Computed values

| crystal | space group | theory | result |
|---|---|---|---|
| Y$_8$Bi$_3$Te$_4$Se | R$\bar{3}$m, rhombohedral | r2SCAN+rVV10 | electron occupation of the 4d subshell per yttrium atom 2.1; electron occupation of the 6s subshell per bismuth atom 1.6; centroid of the occupied Bi 6s PDOS (E$_F$ = 0) -11.56 eV; electron occupation of the 6p subshell per bismuth atom 3.9; centroid of the occupied Bi 6p PDOS (E$_F$ = 0) -2.96 eV; electron occupation of the 5s subshell per tellurium atom 1.6 |
| Cd3O2Cl2 | P21/c | r2SCAN | formation energy relative to the convex hull 0.0 meV atom⁻¹; cohesive energy of the solid 2.95 eV atom⁻¹; volumetric mass density 5.64 g/cc |
| C$_9$H$_6$N$_2$O$_3$ | P2$_1$/c, monoclinic | r2SCAN+rVV10 | atomic volume 9.5 Å³ per atom |
| MgAg2Zn2Ga2 | C2/m | r2SCAN | Ag–Zn nearest-neighbor distance 2.73 angstrom; Ag–Ga nearest-neighbor distance 2.74 angstrom; Mg–Ga nearest-neighbor distance 2.80 angstrom |
| Ba$_4$Ni$_3$C$_5$ | C2/m, monoclinic | r2SCAN | volume-specific absorption cross-section σ$_{abs}$/V of a small sphere in H₂O (400–700 nm) 20 μm²/μm³; volume-specific absorption cross-section σ$_{abs}$/V of a small sphere in H₂O (700–1350 nm) 8.4 μm²/μm³ |
| CrGeTe$_4$ | Imma, orthorhombic | r2SCAN+rVV10 | atomic volume 27.7 Å³ per atom |
| Ni$_5$Pt$_6$Ge | Immm, orthorhombic | r2SCAN | electronic DOS at the Fermi energy 0.92 per eV per atom |
| C24H38N2O4 | P-1 | r2SCAN+rVV10 shifted to the HSE06 gap | real part of the refractive index at 589 nm with the electric field 43° off the b axis 1.54; index of refraction at 589 nm for light polarized 55° from the c-axis 1.76; refractive index for 589 nm light polarised at an angle of 32° to the a-axis 1.90 |
| NaSbF6 | Fm-3m | HSE06 | calculated smallest direct band-gap energy E$_g$,dir 7.71 eV; calculated band gap including spin-orbit coupling 7.70 eV; calculated direct gap E$_g$,dir with spin-orbit coupling included 7.70 eV |
| Sc$_3$GeC | Pm$\bar{3}$m, cubic | r2SCAN | mean interband ε″ (800–2500 nm) 9.7 |
| Ag$_3$In$_2$SbSe$_6$ | P$\bar{3}$m1, trigonal | r2SCAN | In–Se nearest-neighbor distance 2.79 angstrom; Ag–Se nearest-neighbor distance 2.83 angstrom; Sb–Se nearest-neighbor distance 2.87 angstrom |
| BaHgMnBr$_4$ | P2$_1$/m, monoclinic | r2SCAN+U+rVV10 | formation energy relative to the convex hull 129 meV atom⁻¹; volumetric mass density 4.96 g/cc; spin-orbit-corrected formation energy per atom -1.492 eV atom⁻¹ |